1. VSi2O6 (C2/c): r2SCAN+U energy to create one oxygen vacancy on a crystal facet 5.37 eV
2. Au3NaCs3 (C2/m), neutral missing sodium atom (v_Na), Na-rich: DFT (r2SCAN) defect formation energy 0.34 eV
3. PdNi4Hf (F-43m): DFT (r2SCAN) maximum magnetic moment on an individual atom 0.36 μB, magnetization 0.18 T, absolute spin polarisation at the Fermi level 55 %, ferromagnetic stabilization energy relative to the lowest competing magnetic order 4 meV per magnetic atom
4. Ga2NiGd (Cmmm), (100) slab: DFT (r2SCAN) work function 4.16 eV
5. Bi8Cd16Sb7AsO48 (R3): r2SCANh calculated Eg 3.22 eV
6. PbAuPd (Cmcm): DFT (r2SCAN) formation energy -0.17 eV atom⁻¹
7. Pd2HoSi (Pnma): DFT (r2SCAN) G 54 GPa, E 143 GPa
8. Zn4HgSe4S (Imm2): a fit to the RPA's screening (on r2SCAN's bands) inverse screening length μ 1.21 Å⁻¹
9. Lu3S4 (I4/mmm): DFT (r2SCAN) calculated Eg 0.00 eV
10. Nb36Sr5BaO96 (C2): DFT (r2SCAN) volume per atom 13.0 Å^3/atom
11. ilmenite-type ZnSnO3 (R-3): G₀W₀@r2SCAN, before the exciton calculated QP gap Eg (G₀W₀, no e–h interaction) 3.74 eV
12. AlCdSbS (Pca21), (010) slab, slab: large: the study of adsorption in HSE06+D4 (starting from r2SCAN+rVV10's structures) adsorption energy E_ads of CO calculated using HSE06 with the D4 dispersion correction -0.28 eV